Computed values

formula, symmetry, functional, result
Ba2Pd2Pt, "Immm, no. 71", r2SCAN, interband ε2 (3 eV) 12; interband ε2 (5 eV) 5.7
Ni3AuAs8, "R-3, no. 148", r2SCAN, interband ε2 (3 eV) 25; interband ε2 (5 eV) 7.6
La3YSe4, Cmmm, r²SCAN+rVV10, interband ε2 (0.5 eV) 13; interband ε2 (0.75 eV) 5.0; interband ε2 (1 eV) 2.7; interband ε2 (1.25 eV) 2.2; interband ε2 (1.5 eV) 2.3; interband ε2 (2 eV) 2.5
Mg2Zr3Pd3, "P63/mcm, no. 193", r2SCAN, interband ε2 (0.5 eV) 71; interband ε2 (0.75 eV) 59; interband ε2 (1 eV) 43; interband ε2 (1.25 eV) 32; interband ε2 (1.5 eV) 27; interband ε2 (2 eV) 21